Within rVV10, VSe2 (R-3m) is found to have a total magnetic moment per atom of 0.26 μB/atom.
Ni$_5$As (No. 65) was studied in WC, where its total magnetic moment per atom equals 0.00 μB/atom.
Within DFT-PBEsol, MnCo (Cmmm) (remark: not the ground state; doubtful) is found to have a total magnetic moment per atom of 0.37 μB/atom.
Within DFT (LDA), VAu$_7$ (No. 225) is found to have a total magnetic moment per atom of 0.40 μB/atom.
Within DFT-HSE06, HfFe4Pd (F-43m) (+6.75% shear strain between [110] and [001]) is found to have a total magnetic moment per atom of 1.75 μB/atom.
Sc$_3$CoIn$_2$ (No. 123) was studied in HISS, where its total magnetic moment per atom equals 0.11 μB/atom.
Within HSE12, Ni$_7$Ge (No. 225) is found to have a total magnetic moment per atom of 0.69 μB/atom.
Within DFT-PBEsol, Ti2CuPdAl2 (C2/m) (on the lattice of Zr2CuPdAl2) is found to have a total magnetic moment per atom of 0.37 μB/atom.
Within r2SCAN+D3(BJ), VSn3Se8 (P2/m) is found to have a total magnetic moment per atom of 0.09 μB/atom.
Within DFT-PBEsol, Co$_2$Pt$_8$ZnCd (No. 139) (at p = 10 GPa) is found to have a total magnetic moment per atom of 0.44 μB/atom.
Ag2Pd2Ni (P2/m) was studied in DFT-r2SCAN, where its total magnetic moment per atom equals 0.22 μB/atom.
Within DFT-r2SCAN, Mn3Pt2 (P4/mmm) (-1% uniaxial strain along [100]) (remark: not the ground state) is found to have a total magnetic moment per atom of 2.57 μB/atom.